First-principles data

With DFT-HSE06, we obtain for a $\mathrm{Cd_{Ag}}$ center in Cs$_{2}$AgNbS$_{4}$ in No. 2 (1 in 4) a lattice parameter along the a axis of 14.44 angstrom, a unit-cell edge length b of 6.105 angstrom, a c of 14.44 angstrom, a ⟨d⟩ from the doped site to its 4 NNs of 2.545 angstrom and a relative change in volume per atom of 1.295 %.
With DFT-r2SCAN, we obtain for CaMgRuH$_{6}$ in No. 216 a lattice parameter along the a axis of 6.905 angstrom.
With DFT-r2SCAN, we obtain for Ba2MgAs2 in Cmc21 a lattice parameter along the a axis of 4.598 angstrom, a unit-cell edge length b of 17.39 angstrom and a c of 8.193 angstrom.
Calculations on a $\mathrm{Sn_{Tl}}$ center (10-fold site) in Sr$_{5}$Tl$_{3}$ in No. 69 (1 in 12) with DFT-r2SCAN yield a lattice parameter along the a axis of 12.47 angstrom, a unit-cell edge length b of 12.48 angstrom, a c of 16.11 angstrom, a ⟨d⟩ from the doped site to its 10 NNs of 3.711 angstrom and a relative change in volume per atom of -0.463 %.
With DFT-PBEsol, we obtain for a film with its surfaces parallel to the (0001) planes of Mg$_{4}$IrCu$_{2}$ (about 14 Å thick (on the ordered crystal's own axes)) a lattice parameter along the a axis of 4.371 angstrom, a mean nearest-neighbour distance of 2.598 angstrom and a vertical height h between the lowest and highest atoms of 12.33 angstrom.
With DFT-r2SCAN, we obtain for a $\mathrm{Ga_{Si}}$ center (site 2 of 4) in HfTi$_{4}$Mo$_{3}$Si$_{8}$ in No. 25 (1 in 16) a lattice parameter along the a axis of 3.181 angstrom, a unit-cell edge length b of 7.952 angstrom, a c of 9.533 angstrom, a ⟨d⟩ from the doped site to its 12 NNs of 2.836 angstrom and a relative change in volume per atom of 0.375 %.
In the lab, Nb5Se4 (I4/m) shows a = 9.871, c = 3.453 Å (Ti5Te4 type). Calculations on Nb$_{5}$Se$_{4}$ in No. 87 with DFT-r2SCAN yield a lattice parameter along the a axis of 9.940 angstrom and a c of 3.454 angstrom.
Calculations on a $\mathrm{Bi_{Se}}$ center in CuAl$_{2}$AsSe$_{2}$ in No. 119 (1 in 10) with DFT-r2SCAN yield a lattice parameter along the a axis of 3.972 angstrom, a c of 17.15 angstrom, a ⟨d⟩ from the doped site to its 4 NNs of 2.659 angstrom and a relative change in volume per atom of 2.357 %.
With DFT-r2SCAN, we obtain for ThIr$_{2}$Ge$_{2}$ in No. 129 a lattice parameter along the a axis of 4.254 angstrom and a c of 10.14 angstrom.
As measured, GeO2 (P3121) has a = 4.98 Å (quartz) and a density of 4.228 g/cm³ (α-quartz type, 298 K). Calculations on alpha-quartz germania in No. 152 with DFT-HSE06 yield a lattice parameter along the a axis of 5.065 angstrom, a c of 5.692 angstrom and a density of 4.122 g/cc.
Calculations on a $\mathrm{Te_{I}}$ center (3-fold site) in SrIn$_{2}$I$_{4}$ in No. 12 (1 in 20) with r2SCAN+rVV10 yield a lattice parameter along the a axis of 15.28 angstrom, a unit-cell edge length b of 4.705 angstrom, a c of 10.49 angstrom, a ⟨d⟩ from the doped site to its 3 NNs of 3.037 angstrom and a relative change in volume per atom of -0.896 %.
Calculations on Y$_{3}$PbC in No. 221 with DFT-r2SCAN yield a lattice parameter along the a axis of 4.908 angstrom, a density of 6.827 g/cc, a mean nearest-neighbour distance of 2.657 angstrom and an average distance d$_{avg}$ from Pb to the 12 nearest atoms of 3.470 angstrom.
With DFT-r2SCAN, we obtain for Pd$_{2}$AgCu$_{9}$Sn$_{4}$ in No. 6 a lattice parameter along the a axis of 4.762 angstrom, a unit-cell edge length b of 4.389 angstrom and a c of 11.33 angstrom.
Calculations on P substituting for Si (site 2 of 6) in GeSi3C3Sn in P3m1 (5.56% P) with DFT-r2SCAN yield a lattice parameter along the a axis of 3.395 angstrom, a c of 22.67 angstrom, a ⟨d⟩ from the doped site to its 3 NNs of 2.256 angstrom and a relative change in volume per atom of 0.484 %.
With DFT-r2SCAN, we obtain for ordered Ga$_{0.75}$Al$_{0.25}$N in No. 121 a lattice parameter along the a axis of 4.472 angstrom and a c of 8.936 angstrom.
With DFT-r2SCAN, we obtain for SrCa2Zn2 in C2/m a lattice parameter along the a axis of 4.427 angstrom, a unit-cell edge length b of 16.60 angstrom and a c of 4.331 angstrom.